[PBEsol on r²SCAN+rVV10 geometries] Hf-doped anatase TiO2 (1 Hf replacing Ti per 16 f.u.), stress-free, space group P-4m2, the ideal anatase cell's axes a ≤ b (remark: not checked against measurements): average Born effective charge of Ti along the a axis = 6.50 e, mean Ti BEC along b = 6.50 e, site-averaged BEC of Ti along c = 5.66 e, average Born effective charge of Hf along the a axis = 5.94 e, mean Hf BEC along b = 5.94 e, site-averaged BEC of Hf along c = 5.62 e
[PBEsol on r²SCAN+rVV10 geometries] anatase TiO2 co-doped with 1 In and 1 Ta on Ti sites per 8 formula units, lowest arrangement found, stress-free, space group P-42m, the ideal anatase cell's axes a ≤ b (remark: not checked against measurements; its symmetry isn't settled): average Born effective charge of Ti along the a axis = 6.60 e, mean Ti BEC along b = 6.60 e, site-averaged BEC of Ti along c = 5.35 e, average Born effective charge of In along the a axis = 3.70 e, mean In BEC along b = 3.70 e, site-averaged BEC of In along c = 4.10 e
[PBEsol on r²SCAN+rVV10 geometries] rutile TiO2 with 2 Y for Ti and 1 O vacancy in 8 formula units, lowest arrangement found, (101) film clamped to the lattice of RuO2, space group P1, the ideal rutile cell's axes (remark: not checked against measurements; the rutile cell is partly reconstructed): average Born effective charge of Ti along the a axis = 5.24 e, mean Ti BEC along b = 5.20 e, site-averaged BEC of Ti along c = 5.87 e, average Born effective charge of Y along the a axis = 4.06 e, mean Y BEC along b = 4.11 e, site-averaged BEC of Y along c = 4.10 e
[PBEsol on r²SCAN+rVV10 geometries] Sr-doped rutile TiO2 with 1 Sr replacing Ti and 1 O vacancy per 16 formula units, lowest arrangement found, stress-free, space group Cm, the ideal rutile cell's axes a ≤ b (remark: not checked against measurements; the rutile cell is partly reconstructed; the rutile cell can't hold a distortion that may lower it): average Born effective charge of Ti along the a axis = 5.61 e, mean Ti BEC along b = 5.61 e, site-averaged BEC of Ti along c = 6.94 e, average Born effective charge of Sr along the a axis = 3.10 e, mean Sr BEC along b = 3.10 e, site-averaged BEC of Sr along c = 2.67 e
[PBEsol on r²SCAN+rVV10 geometries] anatase TiO2 with 4 interstitial H and 1 Ti vacancy in 16 formula units, lowest arrangement found, stress-free, space group P-4, the ideal anatase cell's axes a ≤ b (remark: not checked against measurements): average Born effective charge of Ti along the a axis = 6.50 e, mean Ti BEC along b = 6.50 e, site-averaged BEC of Ti along c = 5.44 e, average Born effective charge of O along the a axis = -3.16 e, mean O BEC along b = -3.16 e, site-averaged BEC of O along c = -2.62 e
[PBEsol on r²SCAN+rVV10 geometries] anatase cell of 8 TiO2 units with dysprosium replacing 1 of the titanium atoms and 1 H in the interstices, lowest arrangement found, stress-free, space group P1, the ideal anatase cell's axes a ≤ b (remark: not checked against measurements): average Born effective charge of Ti along the a axis = 6.01 e, mean Ti BEC along b = 6.26 e, site-averaged BEC of Ti along c = 5.44 e, average Born effective charge of Dy along the a axis = 3.73 e, mean Dy BEC along b = 4.22 e, site-averaged BEC of Dy along c = 4.25 e
[PBEsol on r²SCAN+rVV10 geometries] rutile TiO2, (101) film at +1% biaxial strain, space group P1, the ideal rutile cell's axes (remark: not checked against measurements; its symmetry isn't settled): average Born effective charge of Ti along the a axis = 6.10 e, mean Ti BEC along b = 6.14 e, site-averaged BEC of Ti along c = 7.64 e, average Born effective charge of O along the a axis = -3.05 e, mean O BEC along b = -3.07 e, site-averaged BEC of O along c = -3.82 e
[PBEsol on r²SCAN+rVV10 geometries] anatase TiO2 with 1 Be for Ti and 2 interstitial H in 8 formula units, lowest arrangement found, stress-free, space group P1, the ideal anatase cell's axes a ≤ b (remark: not checked against measurements): average Born effective charge of Ti along the a axis = 6.30 e, mean Ti BEC along b = 5.82 e, site-averaged BEC of Ti along c = 5.31 e, average Born effective charge of Be along the a axis = 2.56 e, mean Be BEC along b = 2.09 e, site-averaged BEC of Be along c = 2.37 e
[PBEsol on r²SCAN+rVV10 geometries] perovskite CaTiO3 with 2 Ca replaced by La and 2 Ti by Sc in a supercell of 8 formula units, one quasi-random cell, stress-free, space group P1, pseudocubic axes a ≤ b ≤ c (remark: not checked against measurements): average Born effective charge of Ti along the a axis = 6.50 e, mean Ti BEC along b = 6.23 e, site-averaged BEC of Ti along c = 6.04 e, average Born effective charge of Sc along the a axis = 4.30 e, mean Sc BEC along b = 4.60 e, site-averaged BEC of Sc along c = 4.88 e
[PBEsol on r²SCAN+rVV10 geometries] Zr-doped anatase TiO2 (1 Zr replacing Ti per 16 f.u.), stress-free, space group P-4m2, the ideal anatase cell's axes a ≤ b (remark: not checked against measurements): average Born effective charge of Ti along the a axis = 6.51 e, mean Ti BEC along b = 6.51 e, site-averaged BEC of Ti along c = 5.67 e, average Born effective charge of Zr along the a axis = 6.04 e, mean Zr BEC along b = 6.04 e, site-averaged BEC of Zr along c = 5.69 e
[PBEsol on r²SCAN+rVV10 geometries] TiO2/HfO2 superlattice (rutile phase, (100) stacking), 3 and 1 cation planes in turn, stress-free, space group P2, the ideal rutile cell's axes (remark: not checked against measurements): average Born effective charge of Ti along the a axis = 5.73 e, mean Ti BEC along b = 6.07 e, site-averaged BEC of Ti along c = 7.08 e, average Born effective charge of Hf along the a axis = 6.79 e, mean Hf BEC along b = 5.95 e, site-averaged BEC of Hf along c = 6.14 e
[PBEsol on r²SCAN+rVV10 geometries] perovskite SrTiO3 with 1 Sr replaced by La and 1 Ti by Al in a supercell of 4 formula units, lowest arrangement found, (001) film at -2% biaxial strain, space group P2, pseudocubic axes a ≤ b (remark: not checked against measurements; for one orientation of the dopants): average Born effective charge of Ti along the a axis = 6.42 e, mean Ti BEC along b = 6.73 e, site-averaged BEC of Ti along c = 6.14 e, average Born effective charge of Al along the a axis = 3.91 e, mean Al BEC along b = 3.84 e, site-averaged BEC of Al along c = 3.94 e
[PBEsol on r²SCAN+rVV10 geometries] anatase TiO2 co-doped with 1 Ba and 2 Ta on Ti sites per 16 formula units, lowest arrangement found, stress-free, space group P1, the ideal anatase cell's axes a ≤ b (remark: not checked against measurements): average Born effective charge of Ti along the a axis = 6.06 e, mean Ti BEC along b = 6.07 e, site-averaged BEC of Ti along c = 5.19 e, average Born effective charge of Ta along the a axis = 7.03 e, mean Ta BEC along b = 7.31 e, site-averaged BEC of Ta along c = 6.69 e
[PBEsol on r²SCAN+rVV10 geometries] anatase TiO2 with 1 Be for Ti and 1 interstitial Be in 8 formula units, lowest arrangement found, stress-free, space group P1, the ideal anatase cell's axes a ≤ b (remark: not checked against measurements): average Born effective charge of Ti along the a axis = 6.13 e, mean Ti BEC along b = 6.41 e, site-averaged BEC of Ti along c = 5.18 e, average Born effective charge of Be along the a axis = 2.01 e, mean Be BEC along b = 2.10 e, site-averaged BEC of Be along c = 2.16 e
[PBEsol on r²SCAN+rVV10 geometries] anatase TiO2 co-doped with 1 In and 1 Sb on Ti sites per 8 formula units, lowest arrangement found, stress-free, space group P1, the ideal anatase cell's axes a ≤ b (remark: not checked against measurements): average Born effective charge of Ti along the a axis = 6.09 e, mean Ti BEC along b = 6.00 e, site-averaged BEC of Ti along c = 5.30 e, average Born effective charge of In along the a axis = 3.77 e, mean In BEC along b = 3.68 e, site-averaged BEC of In along c = 3.85 e
[PBEsol on r²SCAN+rVV10 geometries] TiO2 (anatase, 8 f.u.) with Lu on 1 of the Ti sites and F on 1 of the O sites, lowest arrangement found, stress-free, space group Cmm2, the ideal anatase cell's axes a ≤ b (remark: not checked against measurements): average Born effective charge of Ti along the a axis = 6.10 e, mean Ti BEC along b = 6.45 e, site-averaged BEC of Ti along c = 5.54 e, average Born effective charge of Lu along the a axis = 3.54 e, mean Lu BEC along b = 4.20 e, site-averaged BEC of Lu along c = 4.20 e